Computed values

| compound | case | method | remark | binding energy of occupied level 7, counted from the highest, with levels of like energy grouped [eV] | binding energy of occupied level 8, counted from the highest, with levels of like energy grouped [eV] | binding energy of occupied level 9, counted from the highest, with levels of like energy grouped [eV] | binding energy of occupied level 10, counted from the highest, with levels of like energy grouped [eV] | binding energy of occupied level 11, counted from the highest, with levels of like energy grouped [eV] | binding energy of occupied level 12, counted from the highest, with levels of like energy grouped [eV] |
|---|---|---|---|---|---|---|---|---|---|
| gaseous PtMe2(cod) | name: (1,5-cyclooctadiene)dimethylplatinum | G0W0@ωB97X-D3(BJ)//ωB97X-D3(BJ) | not checked against measurements | 11.7 | 12.3 | 12.6 | 12.9 | 13.1 | 13.2 |
| gaseous Y(OAc)3 | name: tris(acetato)yttrium | G0W0@ωB97X-D3(BJ)//ωB97X-D3(BJ) | not checked against measurements | 16.1 | 16.2 | 16.4 | 16.5 | 18.4 | 24.2 |